When solid In(C7H9O2)3 (C7H9O2 has SMILES CC(=O)C1=C([O-])CCC1) (hypothetical molecular crystal isostructural with its aluminum counterpart, space group P21/c, 4 formula units per primitive cell) is calculated with rev-vdW-DF2, the d_avg(In–O) is 2.166 Å, the shortest intermolecular oxygen–hydrogen contact distance is 2.23 Å, the shortest intermolecular carbon–hydrogen contact distance is 2.51 Å and the shortest intermolecular d(H···H) is 2.18 Å.
We ran r2SCAN on amorphous indium-germanium oxide with a cation ratio of In:Ge = 5:1 (remark: a learned potential made the glass; not checked against measurements) and found that its mean In–O bond length, d(In–O) is 2.188 Å, its mean Ge–O bond length, d(Ge–O) is 1.791 Å, its average number of nearest neighbors per In atom is 5.57, its average number of nearest neighbors per Ge atom is 4.30 and its average number of nearest neighbors per O atom is 3.39.
We ran r2SCAN on amorphous indium-magnesium oxide with a cation ratio of In:Mg = 5:1 (remark: a learned potential made the glass; not checked against measurements) and found that its mean In–O bond length, d(In–O) is 2.183 Å, its mean Mg–O bond length, d(Mg–O) is 2.089 Å, its average number of nearest neighbors per In atom is 5.54, its average number of nearest neighbors per Mg atom is 5.07 and its average number of nearest neighbors per O atom is 3.86.
We ran rev-vdW-DF2 on solid In(C7H14NOS)3 (C7H14NOS has SMILES CC(C)N(C(=O)[S-])C(C)C) (molecular crystal, sp. gr. P-1, Z(primitive) = 2) and found that its d_avg(In–O) is 2.339 Å, its d_avg(In–S) is 2.535 Å, its shortest intermolecular sulfur–hydrogen contact distance is 2.83 Å, its shortest intermolecular oxygen–hydrogen contact distance is 2.45 Å, its shortest intermolecular d(H···H) is 2.18 Å and its shortest intermolecular indium–carbon contact distance is 4.21 Å.
We ran rev-vdW-DF2 on solid In2(C7H17N2O)2(Me)4 (C7H17N2O has SMILES CN(C)CC([O-])CN(C)C) (molecular crystal, space group P-1, 1 formula unit per primitive cell, an ordered model of a disordered crystal) and found that its d_avg(In–O) is 2.231 Å, its d_avg(In–C) is 2.172 Å, its shortest intermolecular d(H···H) is 2.16 Å, its shortest intermolecular carbon–hydrogen contact distance is 2.84 Å, its shortest intermolecular d(C···C) is 3.65 Å and its shortest intermolecular indium–carbon contact distance is 3.96 Å.
When a-InAlZnO_x (In:Al:Zn = 3:1:2) is calculated with r2SCAN (remark: a learned potential made the glass; not checked against measurements), the mean In–O bond length, d(In–O) is 2.184 Å, the mean Al–O bond length, d(Al–O) is 1.785 Å, the mean Zn–O bond length, d(Zn–O) is 2.014 Å, the average number of nearest neighbors per In atom is 5.50, the average number of nearest neighbors per Al atom is 4.15 and the average number of nearest neighbors per Zn atom is 4.18.